Calculated properties

Crystal, Case, Theory, Remark, Result
Mo(110) with no preadsorbed species, "band of the bend of CH bonded to two C and two Mo (mixed with the C-C stretch of CH bonded to two C and Mo; the highest in wavenumber of 7 such; one mode per cell) at the reacting site after the step RuCp2 → Ru(C5H5)* + C5H5*, simulation cell of 1.1 nm²", r2SCAN+rVV10, such values missed their lab check in r2SCAN+rVV10; the product may have lower forms, vibrational frequency in the harmonic approximation 1360 cm⁻¹; ω_harm (D in place of H) 1234 cm⁻¹
ferroelectric orthorhombic HfO2, "C–Sr defect pair (C_O–Sr_Hf), charge +1, at a 3-fold site of O, C1 symmetry, local vibrational mode: the 2nd highest of 2, an asymmetric O-C-O stretch", HSE06 at r2SCAN's lattice, "its lab check passed, but had no case like this", vibrational frequency in the harmonic approximation 1034 cm⁻¹